Simulation summary

We ran rev-vdW-DF2 on Zr2WTiSe8 (P2/m) and found that its energy of formation is -1.0 eV per atom.